DFT results

crystal  case  functional  remark  Rice-Wang change in the work of separation per solute atom (negative if embrittling) (solute left where the cleavage finds it) [eV]  change in the work of separation per area (solute left where the cleavage finds it) [J/m²]
B at the Σ11 (332)[1-10] symmetric tilt grain boundary in bcc Mo  one solute atom per 0.93 nm²  DFT-r2SCAN  only its sign was checked against measurements  0.36  0.06